First-principles data

Crystal	Case	Theory	Remark	Result
SiH3I* → SiH3* + I* on the Si-terminated TaSi2(10-12) surface	-	RPBE//rev-vdW-DF2	not checked against measurements; the surface itself rearranges	reaction energy (each species adsorbed separately) -1.05 eV
gaseous GeCl3I	-	PBE0-D3(BJ)	-	Ge-Cl distance (centre to ligand) 2.122 Å; Ge-I distance (centre to ligand) 2.476 Å; intrinsic atomic orbital charge on the central Ge 0.86 e; Bader charge on the central Ge 1.74 e
L12 NbZn3	-	r2SCAN with spin–orbit coupling + Boltzmann transport	the same calculation in r2SCAN missed its lab check	electron mean free path at 295 K, as ρλ over the phonon-limited resistivity 13.0 nm; current-weighted electron mean free path at 295 K 13.9 nm
α-molybdenum disilicide	Nb_Mo defect	GGA-PBEsol	not checked against measurements	change in formation energy at a hydrostatic volume change of -1.5% 64 meV; change in formation energy at a hydrostatic volume change of +1.5% -62 meV; change in formation energy at -2% biaxial strain in the (001) plane 69 meV; change in formation energy at +2% biaxial strain in the (001) plane -56 meV; change in formation energy at -1% strain under uniaxial stress along [100] 8 meV; change in formation energy at +1% strain under uniaxial stress along [100] -14 meV